| Crystal | Case | Functional | Remark | Shortest F-Al distance [Å] | Expansion normal to the boundary, relative to the clean one [Å] |
|---|---|---|---|---|---|
| interstitial F at the Σ5 (310)[001] symmetric tilt grain boundary in θ-CuAl2 | boundary loaded with 1.1 solute atoms per nm² | DFT-r2SCAN | may include another fault beside the boundary | 1.76 | 0.04 |